First-principles data

Calculations on Li3MnTi2Se6 [P-1] with r2SCAN meta-GGA yield a zz component of the Mn electric-field-gradient tensor in its principal axis system of 1.69 ×10²¹ V/m², an electric field gradient asymmetry η at the manganese nucleus of 0.08, a magnitude of e²qQ/h at the Mn site of 13.5 MHz, a highest pure quadrupole resonance frequency of manganese of 4.04 MHz, a zz component of the Ti electric-field-gradient tensor in its principal axis system of 2.46 ×10²¹ V/m² and an electric field gradient asymmetry η at the titanium nucleus of 0.91.
Calculations on Hf6IrN [P-1] with r2SCAN meta-GGA yield a zz component of the N electric-field-gradient tensor in its principal axis system of 1.54 ×10²¹ V/m², an electric field gradient asymmetry η at the nitrogen nucleus of 1, a magnitude of e²qQ/h at the N site of 0.759 MHz and a highest pure quadrupole resonance frequency of nitrogen of 0.759 MHz.
With r2SCAN meta-GGA, we obtain for YbGa2Al2 [I4/mmm] a zz component of the Ga electric-field-gradient tensor in its principal axis system of 0.47 ×10²¹ V/m², an electric field gradient asymmetry η at the gallium nucleus of 0.00, a magnitude of e²qQ/h at the Ga site of 1.96 MHz, a highest pure quadrupole resonance frequency of gallium of 0.979 MHz, a zz component of the Al electric-field-gradient tensor in its principal axis system of -1.17 ×10²¹ V/m² and an electric field gradient asymmetry η at the aluminum nucleus of 0.00.
With r2SCAN+rVV10, we obtain for C6H11ClNO2Rh [P-1] a zz component of the Cl electric-field-gradient tensor in its principal axis system of 13.9 ×10²¹ V/m², an electric field gradient asymmetry η at the chlorine nucleus of 0.18, a magnitude of e²qQ/h at the Cl site of 27.5 MHz and a highest pure quadrupole resonance frequency of chlorine of 13.8 MHz.
With r2SCAN meta-GGA, we obtain for SnReF6 [Fm-3m] a zz component of the Sn electric-field-gradient tensor in its principal axis system of 0.00 ×10²¹ V/m², a zz component of the F electric-field-gradient tensor in its principal axis system of 13.4 ×10²¹ V/m² and an electric field gradient asymmetry η at the fluorine nucleus of 0.00.
Calculations on RhVO4 [Pnc2] with r2SCAN meta-GGA yield a zz component of the Rh electric-field-gradient tensor in its principal axis system of 3.32 ×10²¹ V/m², an electric field gradient asymmetry η at the rhodium nucleus of 0.35, a zz component of the V electric-field-gradient tensor in its principal axis system of 6.03 ×10²¹ V/m², an electric field gradient asymmetry η at the vanadium nucleus of 0.87, a magnitude of e²qQ/h at the V site of 7.58 MHz and a highest pure quadrupole resonance frequency of vanadium of 1.49 MHz.
Calculations on RbFeSe2 [C2/c] with r2SCAN+rVV10 yield a zz component of the Rb electric-field-gradient tensor in its principal axis system of 1.72 ×10²¹ V/m², an electric field gradient asymmetry η at the rubidium nucleus of 0.39, a magnitude of e²qQ/h at the Rb site of 5.56 MHz, a highest pure quadrupole resonance frequency of rubidium of 2.85 MHz, a zz component of the Fe electric-field-gradient tensor in its principal axis system of -1.45 ×10²¹ V/m² and an electric field gradient asymmetry η at the iron nucleus of 0.41.
Calculations on TiVMoCo [P4mm] with r2SCAN meta-GGA yield a zz component of the Ti electric-field-gradient tensor in its principal axis system of 1.03 ×10²¹ V/m², an electric field gradient asymmetry η at the titanium nucleus of 0.00, a magnitude of e²qQ/h at the Ti site of 6.17 MHz, a highest pure quadrupole resonance frequency of titanium of 1.32 MHz, a zz component of the V electric-field-gradient tensor in its principal axis system of 1.24 ×10²¹ V/m² and an electric field gradient asymmetry η at the vanadium nucleus of 0.00.
Calculations on CoC4O4·6H2O [P21/c] with r2SCAN+U+rVV10 yield a zz component of the Co electric-field-gradient tensor in its principal axis system of 10.4 ×10²¹ V/m², an electric field gradient asymmetry η at the cobalt nucleus of 0.33, a magnitude of e²qQ/h at the Co site of 106 MHz and a highest pure quadrupole resonance frequency of cobalt of 22.4 MHz.
Calculations on Cs2KGdF6 [I4/m] with r2SCAN meta-GGA yield a zz component of the Cs electric-field-gradient tensor in its principal axis system of -4.62 ×10²¹ V/m², an electric field gradient asymmetry η at the cesium nucleus of 0.00, a magnitude of e²qQ/h at the Cs site of 0.383 MHz, a highest pure quadrupole resonance frequency of cesium of 0.082 MHz, a zz component of the K electric-field-gradient tensor in its principal axis system of 0.146 ×10²¹ V/m² and an electric field gradient asymmetry η at the potassium nucleus of 0.00.
Calculations on Y4AgIn [P4/mmm] with r2SCAN meta-GGA yield a zz component of the Ag electric-field-gradient tensor in its principal axis system of -2.23 ×10²¹ V/m², an electric field gradient asymmetry η at the silver nucleus of 0.00, a zz component of the In electric-field-gradient tensor in its principal axis system of -6.96 ×10²¹ V/m², an electric field gradient asymmetry η at the indium nucleus of 0.00, a magnitude of e²qQ/h at the In site of 130 MHz and a highest pure quadrupole resonance frequency of indium of 21.7 MHz.
Calculations on Ba2Ag3AlSn4 [P-4m2] with r2SCAN meta-GGA yield a zz component of the Ba electric-field-gradient tensor in its principal axis system of 3.83 ×10²¹ V/m², an electric field gradient asymmetry η at the barium nucleus of 0.74, a magnitude of e²qQ/h at the Ba site of 21.9 MHz, a highest pure quadrupole resonance frequency of barium of 11.9 MHz, a zz component of the Al electric-field-gradient tensor in its principal axis system of -1.29 ×10²¹ V/m² and an electric field gradient asymmetry η at the aluminum nucleus of 0.00.
Calculations on Ag2AuGa [P4/mmm] with r2SCAN meta-GGA yield a zz component of the Ag electric-field-gradient tensor in its principal axis system of -3.27 ×10²¹ V/m² and an electric field gradient asymmetry η at the silver nucleus of 0.88.
Calculations on Rb2MnU3O11 [R-3c] with r2SCAN+U yield a zz component of the Rb electric-field-gradient tensor in its principal axis system of 0.194 ×10²¹ V/m², an electric field gradient asymmetry η at the rubidium nucleus of 0.00, a magnitude of e²qQ/h at the Rb site of 0.626 MHz, a highest pure quadrupole resonance frequency of rubidium of 0.313 MHz, a zz component of the Mn electric-field-gradient tensor in its principal axis system of -0.29 ×10²¹ V/m² and an electric field gradient asymmetry η at the manganese nucleus of 0.00.
With r2SCAN meta-GGA, we obtain for CaTaRu2 [P4/mmm] a zz component of the Ca electric-field-gradient tensor in its principal axis system of -1.57 ×10²¹ V/m², an electric field gradient asymmetry η at the calcium nucleus of 0.00, a magnitude of e²qQ/h at the Ca site of 1.55 MHz, a highest pure quadrupole resonance frequency of calcium of 0.332 MHz, a zz component of the Ta electric-field-gradient tensor in its principal axis system of 5.66 ×10²¹ V/m² and an electric field gradient asymmetry η at the tantalum nucleus of 0.00.
With r2SCAN+U, we obtain for MnNpO4 [Cmmm] a zz component of the Mn electric-field-gradient tensor in its principal axis system of -3.58 ×10²¹ V/m², an electric field gradient asymmetry η at the manganese nucleus of 0.86, a magnitude of e²qQ/h at the Mn site of 28.6 MHz and a highest pure quadrupole resonance frequency of manganese of 7.73 MHz.